Compound  Case  Theory  Remark  ²⁹Si a_iso [MHz]  Anisotropic ²⁹Si hyperfine constant b (A∥ = a + 2b) [MHz]
c-Si  (N_Si–V_Si) defect complex, charge 0, spin 1/2, about Cs symmetry, nucleus: Si with 3 Si at 2.33 to 2.34 Å, with the most spin  DD-PBE0 on HSE06 geometries  the isotropic part lacks core polarization  -256  -52.2